Simulation summary

- magnesium tetraboride [No. 62]: HSE calculated band gap 0.67 eV
- Be₅SiB₂C [No. 119]: r²SCAN magnetic moment 0.00 μB/atom
- aluminum vanadate [No. 216]: HSE calculated band gap 5.07 eV
- Au₂Hf₂O₅ [No. 12]: r²SCAN calculated band gap 0.00 eV
- YMnInO₅ [No. 8]: r²SCAN+U (remark: the magnetic order is undecided) magnetic moment 0.38 μB/atom
- LaBiCdO₂F₄ [No. 107]: r²SCAN+rVV10 magnetic moment 0.00 μB/atom
- Sr9Sm6Al6Tc4O35 [Immm]: r²SCAN (remark: 4f moments left out) largest atomic moment 1.38 μB, magnetisation 0.00 T, lead of parallel spins over the best other order -390 meV per magnetic atom
- Hf₂Pd [No. 139], spin polarisation off: r²SCAN shear modulus 57.6 GPa, Young's modulus 152 GPa
- IrAlH₆ [No. 149]: HSE calculated band gap 4.10 eV
- Fe₆Ge₂Si [No. 189]: r²SCAN bulk modulus 175 GPa
- Co₄Ni₃Pd [No. 38], double counting: fixed, bands: r2scan, kelvin: 600: r²SCAN+DMFT at 600 K with a fixed double counting, paramagnetic paramagnet's gap by DMFT 0.0 eV, paramagnet's largest lasting local moment along one axis by DMFT 1.05 μB, largest instantaneous local moment along one axis by DMFT 1.68 μB
- CuIrO₄ [No. 14]: r²SCAN magnetic moment 0.00 μB/atom